* La2AgAuCd [Cmmm, No. 65], (110) slab: r²SCAN E_vac − E_F 3.55 eV